Calculated properties

Formula & System & Theory & Length of the shortest adsorbate-to-surface As-In bond [Å] & Largest change in As-H bond length on adsorption [Å] \\
\hline
AsH3 on hydroxylated bixbyite In2O3(111) with 3.4 bridging OH per nm² & molecular adsorption, coverage 0.56 nm⁻² & r2SCAN+rVV10 & 2.89 & -0.014 \\